KMnBr3 [Pnma, #62]
functional: r2SCAN+U
remark: the magnetic order is undecided
net magnetic moment: 0.00 μB/atom

RbCoF3 [Pm-3m]
functional: spin-polarised G₀W₀@HSE06 (with PBE+U's spin-orbit coupling added)
splitting of the conduction edge between the spins by G0W0 from HSE06 with spin-orbit coupling: 0.00 eV
band gap by G0W0 from HSE06 with spin-orbit coupling: 7.83 eV
margin from the conduction edge up to the lowest empty d level by G0W0 from HSE06 with spin-orbit coupling: 0.17 eV

SrFe2O4 [P2_1/m, #11]
functional: DFT (r2SCAN)
net magnetic moment: 0.00 μB/atom

K2Ag3InTe4 [P42/mcm]
functional: HSEsol
formation energy: -0.59 eV/atom

K2NaFeF6 [Fm-3m]
functional: r2SCAN+U
density: 3.16 g/cm³
energy above competing phases: -37 meV/atom

Li2SiN2 [Ibam, #72]
functional: hybrid DFT (HSE06)
net magnetic moment: 0.00 μB/atom

BaPtO3 [P6_3/mmc, #194]
functional: hybrid DFT (HSE06)
computed band gap: 3.48 eV

FeVSiO5 [C2/c]
functional: PBE+U
formation energy: -2.45 eV/atom

Cr3Fe5Ge3 [P3m1, #156]
functional: DFT (PBE)
volume: 12.2 Å³/atom

CsBiTa2O7 [Pmm2, #25]
functional: DFT (r2SCAN)
net magnetic moment: 0.00 μB/atom

Cs3AsCl6 [R-3c, #167]
functional: hybrid DFT (HSE06)
computed band gap: 4.51 eV

nantokite (CuCl)
functional: r2SCAN+rVV10
density: 4.36 g/cm³
cohesive energy: 3.30 eV/atom
expt.: density 4.139 g/cm³ (sphalerite, 298 K, X-ray density), cohesive energy 3.16 eV per atom (heats of formation)